First-principles data

DFT-LDA gives the (11-20) surface of In2GaAsSb2 (P3m1) (film 6.7 angstroms in thickness) a theoretical direct gap E_g,dir of 0.625 eV. vdW-DF2 gives the (10-10) surface of wurtzite cadmium(II) sulfide (P63mc) (film 7.3 angstroms in thickness) (remark: doubtful: it includes the strain energy of another functional's geometry) an E_surf of 0.43 J m⁻². MACE-MPA-0 (machine-learned potential) gives neutral Pt_Y in Pt2Y (Fd-3m) (supercell of 24 atoms, under yttrium-rich conditions) a formation enthalpy of 3.03 eV. GGA-PBEsol gives the (110) surface of IrCu (P4/mmm) (3.8 Å film) a WF of 5.34 eV. PBE+D3 gives the (11-20) surface of lithium aluminum disulfide (R3m) (film 11.3 angstroms in thickness) a valence band maximum below the vacuum level of 5.95 eV. PW91 gives the (110) surface of In2Si2O7 (C2/m) (15.6 Å film) a valence band maximum below the vacuum level of 7.24 eV. GGA-PBEsol gives BaCuRuAs2 (I-4m2) a density of electronic states g(E) within roughly 0.4 eV on either side of the Fermi level of 0.767 states/eV per atom. PET-OMat-S (machine-learned potential) predicts that the (110) surface of zinc-blende hafnium monocarbide (film 5.3 angstroms in thickness) has an E_surf of 1.90 J m⁻². In the lab, HfC (phase not stated) shows a mean surface energy of 1.825 J/m² (1773 K, multiphase equilibrium). GGA-PBE predicts that O_N (next to 1 Hf, 1 Ti and 4 Zr) in HfZr2Ti2N5 (Cm) (1/15 substitution) has a density of electronic states g(E) within roughly 0.4 eV on either side of the Fermi level of 0.375 states/eV per atom. rev-vdW-DF2 predicts that a sheet of 1T-TaS2 (P-3m1) (2 layers) has a density of electronic states g(E) within roughly 0.2 eV on either side of the Fermi level of 0.497 states/eV per atom. HSE06+D3(BJ) predicts that a two-dimensional (2D) nanosheet of cadmium(II) iodide (R3m) (thickness of 3 layers) has a theoretical bandgap of 3.26 eV. When bulk CdI2 (phase not stated) is measured, the band gap is 3.1 eV (bulk). HSE06@PBE predicts that neutral V_C (site 3 of 3) in Pb2Si3C5 (C2) (30-atom simulation cell) has a theoretical largest gap near E_F of 0.851 eV and a theoretical HOMO-LUMO gap of 0.479 eV.